Calculated properties

| formula | case | theory | remark | quadrupole coupling C_Q of ¹⁷O [MHz] |
|---|---|---|---|---|
| low-density a-InGaZnO4 (ρ = 5.53 g/cm³) | O atom (bonded to 2 Ga and 1 Zn; 2.42 Å from the defect) at an O vacancy (charge +2; the missing O was bonded to 2 Ga and 2 Zn; nearest metals Zn at 2.1 Å, Ga at 2.3 Å, Ga at 2.4 Å, Zn at 2.4 Å and Ga at 2.9 Å) | HSE06 on r2SCAN geometries | such values missed their lab check; a learned potential made the glass | 5.20 |